{"formula": "Na7O2(PO4)", "sg": "Cm", "case": "(021) surface", "xc": "GGA-PBEsol", "surface energy [J/m2]": 0.48}
{"formula": "triclinic Li18Cd11Sn9SbHS39(10-1)", "sg": "P1", "xc": "r²SCAN", "remark": "perhaps lowered by a distortion", "surface energy [J/m2]": 0.48}